First-principles data

compound, space group, theory, remark, net spin moment [μB/atom]
1T-nickel ditelluride, P-3m1, r2SCAN+D3, -, 0.00
chromium(III) fluoride, R-3c, revTPSS, in its own antiferromagnetic order, 0.00
α-nickel(II) sulfide, P63/mmc, r2SCAN+D4, in its own antiferromagnetic order, 0.00
delafossite cuprous chromite, -, rev-vdW-DF2, in its own antiferromagnetic order, 0.00